| formula | space group | case | theory | remark | result |
|---|---|---|---|---|---|
| conversion of HCl and SiH(SiH$_{3}$)$_{3}$ to SiHCl(SiH$_{3}$)$_{2}$ and SiH$_{4}$ in an aqueous medium | - | solutes in molecular (undissociated) form, 1 M in pure water, implicit solvation only | ωB97M-V/C-PCM//B3LYP-D4 | checked against only a few measurements | Gibbs free energy of reaction at 25 °C -74.8 kJ mol⁻¹ |
| tetragonal (P42/nmc) Hf0.5Zr0.5O2 with S on 3.12% of the anion sites | - | stress-free, Hf$_{16}$Zr$_{16}$O$_{62}$S$_{2}$ SQS supercell, one configuration | r2SCAN+rVV10 | this method missed its lab check; the tetragonal cell is distorted, and is tetragonal only on average; the cell is held, and may deform if free; functionals disagree widely | average clamped static dielectric constant 50.0; minimum principal static dielectric constant (clamped, constant strain) 19.5; intermediate principal value of the clamped static dielectric tensor 40.0; ε$_{max}$^S (static, largest principal value) 90.5 |
| gas-phase dissociation MoCl5(NHtBu) → MoCl4(NHtBu) + Cl | - | - | PBE0-D3(BJ)//ωB97X-D3(BJ) | not checked against measurements; the neutral has a lower form | D_0 1.21 eV |
| aqueous-phase hydrolysis of the Si-O linkage by H$_{3}$O⁺ in the Si(OH)$_{3}$-OSi(OH)$_{3}$ cluster representing SiO$_{2}$ | - | 1 further explicit water, etchant at 1 mol/L, associative path | r2SCAN-D4/SMD//B3LYP-D4 | this method missed its lab check; with so few waters the separated reactants lie too high, so the etchant seems too reactive | Gibbs free energy of the reactant complex relative to the separated reactants at 25 °C 20.1 kJ mol⁻¹; Gibbs free energy change for forming the intermediate adduct from the separated reactants at 25 °C 76.1 kJ mol⁻¹; ΔG(separated reactants → TS2) for Si–O bond cleavage with transfer of hydrogen at 25 °C 84.3 kJ mol⁻¹; free energy of the product complex with respect to the isolated reactants at 25 °C 41.5 kJ mol⁻¹ |
| gaseous Mo(NtBu)2(OH)⁻ | - | singlet, anion of: bis(tert-butylimido)(hydroxo)molybdenum | ωB97X-D3(BJ) | - | Hirshfeld partial charge on molybdenum 0.33 e; Hirshfeld charge on each tert-butylimido ligand -0.51 e; net Hirshfeld charge of the hydroxide ligand -0.32 e |
| α-cristobalite SiO2(101) with 4.9 single silanols per nm² | - | N atom (in C6H20HfLaN3O2; bonded to 2 C, Hf and La) of the adsorbed product of the step La-O-H* + Hf(NMe2)4 → La-O-Hf(NMe2)3* + HNMe2 (earlier: LaCp3 binds at O-H and loses Cp as CpH, then H2O replaces the grafted group's Cp with OH, releasing CpH (twice)), coverage 0.61 per nm² | PBEsol ΔSCF on r2SCAN+rVV10 geometries | its lab check passed, but had no case like this; the product may have lower forms | binding energy E$_{b}$ of the nitrogen 1s level with respect to the vacuum level of the surface without adsorbates (calibrated to one measured line) 403.95 eV |
| gaseous GeH2MeCl⁺ | - | doublet, cation of: chloro(methyl)germane | ωB97X-D3(BJ) | - | Ge–H interatomic distance (central atom to ligand) 1.519 Å; internuclear separation R(Ge–C) 2.287 Å; internuclear separation R(Ge–Cl) 2.074 Å; C-Ge-Cl bond angle 98 °; C-Ge-H bond angle 99 °; Cl-Ge-H bond angle 115 ° |
| clean TiN(100) surface | - | surface Ti atom (bonded to 5 N, and to N of the adsorbate; 0.1 Å below the adsorbate-free surface's top heavy atom; one of 2 alike) beside the adsorbed product of the step Hf(NMe2)4 → Hf(NMe2)3* + NMe2*, θ = 0.86 nm⁻² | r2SCAN+rVV10 | the program warned about the relaxation's electronic state; the product may have lower forms | shortest Ti–N bond 2.03 Å; maximum bond distance r$_{max}$(Ti–N) 2.22 Å; d(Ti–N_ads) 2.36 Å |
| baddeleyite-type HfO$_{2}$ | - | substitutional Al on the Hf site ($\mathrm{Al_{Hf}}$), q = +1, defect density 1×10²⁰ cm⁻³, without phonon-carrier scattering, orientational average | r2SCAN + T-matrix and Boltzmann transport | this method missed its lab check on dopants that give free carriers; the defect's scattering is probably a little low; the host's anharmonic force constants fit less well than usual | thermal conductivity (lattice part, 200 K) 12.7 W/m-K; thermal conductivity (lattice part, 400 K) 7.34 W/m-K; thermal conductivity (lattice part, 600 K) 5.34 W/m-K |
| gas-phase reaction Co(dmp)3 → Co(dmp)2 + dmp | - | dmp: 3-dimethylaminopropyl | ωB97M-V//PBE0-D3(BJ) | not checked against measurements; a ground state's spin is unsure | bond dissociation enthalpy (BDE) at 298 K 117.1 kJ mol⁻¹; reaction free energy at 298 K and 1 bar 45 kJ mol⁻¹; reaction free energy at 500 K and 1 bar -5 kJ mol⁻¹; reaction free energy at 700 K and 1 bar -54 kJ mol⁻¹ |
| Sn adatom on free-standing 1L 1H-MoTe$_{2}$ with one top-face Te atom exchanged for O | - | - | r2SCAN+rVV10 | not checked against measurements; from below, a trap on the path costs more to leave; assumes that the spin changes freely | penetration barrier from above, relative to the landing site 2.45 eV; energy barrier for penetration through the sheet from below, measured from the landing site 2.01 eV |
| amorphous phase of In-Ga-Zn-O with 1:4:1 cation stoichiometry | - | O atom (bonded to 1 In and 2 Ga; 3.54 Å from the defect) at interstitial H (charge +1; as a hydroxyl; nearest metals Ga at 2.5 Å, Ga at 2.5 Å, Ga at 2.7 Å, Ga at 2.7 Å and Ga at 2.8 Å) | LAK on r2SCAN geometries | such values missed their lab check; a learned potential made the glass | ¹⁷O NMR quadrupolar coupling parameter C_Q 5.15 MHz |
| diffusion of the Co self-interstitial along the coincidence interface of B20 CoSi(001) with two sheets of graphene | - | 4 surface cells on 15 of graphene, rotated 15°, with graphene strained by 0.8% and -3% | r2SCAN+rVV10 | the same calculation in r2SCAN missed its lab check; an idealized interface; the host has moments that may be an artifact; not relaxed in its magnetic state; the interface was relaxed in a higher electronic state | diffusion barrier along [100] 1.63 eV |
| gas-phase electron-impact dissociative ionization e + RhCl(CO)$_{3}$ → RhCl(CO)$_{2}$⁺ + CO + 2e | - | - | PBE0-D3(BJ)//ωB97X-D3(BJ) | not checked against measurements | thermodynamic energy threshold E$_{thr}$ at 0 K 10.70 eV |
| the gas-phase dissociation GaMe3(SMe2) → GaMe2(SMe2) + CH3 | - | - | B2GP-PLYP-D3(BJ)//ωB97X-D3(BJ) | not checked against measurements | D_0 3.24 eV |
| monoclinic HfO$_{2}$(001) slab contacted on both sides by TiN(111) | - | Ti atom (bonded to 1 O at 2.00 Å and 3 N at 2.01 to 2.09 Å; in the electrode's outer plane) in a stack | r2SCAN | one small model of the interface | Bader charge on Ti in the ground state 1.23 e |
| gaseous HfMe(NMe2) | - | name: (dimethylamido)(methyl)hafnium | binary-encounter-Bethe (BEB) theory on Hartree-Fock orbitals with an ωB97M-V threshold | not checked against measurements; Hartree-Fock's electronic state may differ from DFT's; the spin-orbit correction may lower a closed shell slightly too much | electron collisional ionisation rate coefficient in a Maxwellian plasma with kT_e = 2 eV 2.3e-15 m³/s; electron collisional ionisation rate coefficient in a Maxwellian plasma with kT_e = 3 eV 9.9e-15 m³/s; electron collisional ionisation rate coefficient in a Maxwellian plasma with kT_e = 5 eV 3.9e-14 m³/s; electron collisional ionisation rate coefficient in a Maxwellian plasma with kT_e = 10 eV 1.5e-13 m³/s |
| O vacancy with added 2 H near the interface of HfO2 on Si(001) | - | 0.3 Å into the amorphous HfO2 from interface 1, the upper (001) face of Si against HfO2 | HSE06 | one site in one model; the defect moves or rebonds away from this site; a nearby site is lower; the passivant doesn't stay bonded at the defect; its depth differs with its charge; not checked against measurements | binding energy (positive if bound) relative to 2 free H atoms (Fermi level at the VBM of Si) 6.13 eV; binding energy (positive if bound) relative to 2 free H atoms (Fermi level at mid-gap of Si) 5.00 eV |
| adsorbed N$_{2}$ on bare Cu(111) | - | intact molecule, surface coverage 1.14 nm^-2 | RPBE | the same calculation in r2SCAN+rVV10 missed its lab check | adsorption energy E$_{ads}$ (negative = exothermic) -0.01 eV |
| amorphous SiCN:H dielectric whose H atomic fraction is 39% (represented by Si$_{36}$N$_{22}$C$_{28}$H$_{54}$) | - | reaction Si-N + NH3 → Si-NH2 + H-N of one molecule with one Si-N bond, at one 1.72 Å bond picked as typical, with the attacked Si bonded to 3 N and 1 C, and the leaving N to 1 H and 2 Si at angles of 118° and 128° to the bond, at the transition state | r2SCAN+rVV10 | the glass is a bond-switching model; other bonds change too; the highest of 2 saddles | Bader charge on the attacked Si atom 3.02 e; leaving N Bader charge -1.87 e; Bader charge q of the N from the incoming molecule -1.48 e; net atomic charge of the transferred H from Bader analysis 0.52 e |
| amorphous InGaZnO$_{4}$ with a low mass density of 4.75 g cm⁻³ | - | O atom (bonded to 1 In, 2 Ga and 1 Zn at 1.84 to 2.35 Å), pristine, quenched model 6 | r2SCAN with semicore states | such values missed their lab check; a learned potential made the glass | ¹⁷O NMR quadrupolar coupling parameter C_Q -3.55 MHz |
| Nb(100) slab | Im$\bar{3}$m | 16.5 Å thick slab, relaxed (1×1) surface, cleaved between atomic layers 1.65 Å apart, Nb atom 1.43 Å below the topmost atom | r2SCAN | - | outward displacement from the ideal bulk position 0.00 Å; in-plane displacement from the bulk position 0.00 Å; net Bader charge 0.00 e; closest Nb–Nb separation 2.737 Å |
| gaseous AlH3(thf) | - | name: trihydrido(tetrahydrofuran)aluminium | ωB97X-D3(BJ) | - | Hirshfeld partial charge on aluminum 0.27 e; Hirshfeld partial charge of each terminal H ligand at the Al center -0.19 e; Hirshfeld charge on the tetrahydrofuran ligand 0.32 e |
| WSi$_{2}$ | I4/mmm | unsupported nanowire of diameter 1.03 nm with its axis along [001], made, 48-atom W$_{16}$Si$_{32}$ repeat unit, axial transport at 300 K | PBEsol + non-self-consistent spin-orbit coupling on rescaled r2SCAN geometries | not checked against measurements | ballistic conductance 6.09 G₀; G$_{ballistic}$/A 0.573 ×10¹⁵ S/m²; (G$_{bal}$/A)/(G$_{bal}$/A)_bulk 3.88; (σ/τ)/(σ/τ)_bulk at equal constant τ 1.97 |
| Ru(CO)$_{4}$(OH$_{2}$)(g) dissociating to Ru(CO)$_{4}$(g) and H$_{2}$O(g) | - | - | B2GP-PLYP-D3(BJ)//ωB97X-D3(BJ) | not checked against measurements | D_0 0.27 eV |
| bare W(110) slab | - | HfCl4 adsorbed on a full inhibitor layer of pyrrole (bound by pyrrole → C4H4N* + ½ H2; 4.7 per nm²), in-plane cell area 1.48 nm² | transition-state theory on optB88-vdW//r2SCAN+rVV10 | not checked against measurements; with estimated vibrations | Arrhenius desorption activation energy of the intact molecule at 250 °C 0.64 eV; log10 k$_{des}$ (k$_{des}$ in s⁻¹) for desorption of the intact molecule at 150 °C 8.8; log10 k$_{des}$ (k$_{des}$ in s⁻¹) for desorption of the intact molecule at 250 °C 10.3; log10 k$_{des}$ (k$_{des}$ in s⁻¹) for desorption of the intact molecule at 350 °C 11.3 |
| Nb4N5 | I4/m | r2SCAN structure | r2SCAN+SOC + Boltzmann transport with a constant mean free path | not checked against measurements | transverse orbital magnetoresistance Δρ/ρ at Bλ = 100 T nm (averaged over three axes) 0.79 %; transverse orbital magnetoresistance Δρ/ρ at Bλ = 1000 T nm (averaged over three axes) 28 %; orbital LMR at B × MFP = 100 T nm (mean of three axes) 0.15 %; orbital LMR at B × MFP = 1000 T nm (mean of three axes) 4.7 % |
| LaRhIn$_{5}$ | P4/mmm | structure optimized with r2SCAN | r2SCAN + Boltzmann transport with a constant mean free path | this method missed its lab check; the bands' parts of the mean Hall coefficient nearly cancel, so unequal scattering could change even its sign | ordinary Hall coefficient for B ∥ a and ω$_{cτ}$ ≪ 1 at 295 K (R$_{H}$ < 0 for electrons) 1.70 ×10⁻¹⁰ m³/C; initial slope dρ_H/dB of the ordinary Hall resistivity at 295 K for B ∥ c (negative if electron-like) -5.03 ×10⁻¹⁰ m³/C; ordinary Hall coefficient R$_{0}$ in the weak-field limit at 295 K, averaged over directions (negative for electron-like carriers) -0.547 ×10⁻¹⁰ m³/C |
| Hf(NEtMe)4 adsorbed on β-Si3N4(0001) with 6.0 NH2 and 6.0 NH per nm² | - | intact molecule, surface coverage 0.67 nm^-2 | r2SCAN+rVV10 | - | shortest N-H···N hydrogen bond length, from surface H to acceptor N 2.31 Å; largest change in Hf-N bond length on adsorption 0.016 Å; largest change in C-N bond length on adsorption 0.010 Å |
| the reaction Ru(C2H5)(Cp)* → Ru(Cp)* + C2H5* on Ru(10-11) | - | - | RPBE//rev-vdW-DF2 | this method puts whole depositions too far uphill | ΔE$_{r}$ (each adsorbed species calculated separately) -0.99 eV |
| reaction Mo(acac)3(g) + 9 HCOOH(g) → Mo(s) + 24 CO(g) + 39/2 H2(g) | - | acac: acetylacetonate | rev-vdW-DF2 | this method missed its lab check, putting depositions too far uphill | electronic energy of reaction 32.78 eV; reaction free energy at 200 °C with each gas at 1 bar 5.15 eV; reaction free energy at 300 °C with each gas at 1 bar 0.48 eV; reaction free energy at 400 °C with each gas at 1 bar -4.20 eV |
| tetragonal (P42/nmc) phase of HfO$_{2}$ doped with Al on 6.25% of cation sites, with 1.56% of the O sites vacant for charge compensation | - | in-plane lattice fixed to the polar phase's (111) plane at +1% biaxial strain, most stable orientation of this phase, one Hf$_{30}$Al$_{2}$O$_{63}$ special quasirandom structure | r2SCAN+rVV10 | the tetragonal cell is distorted, and is tetragonal only on average | average volume per cation 33.32 Å3; half the trace of the in-plane stress tensor (tensile positive) 3.4 GPa |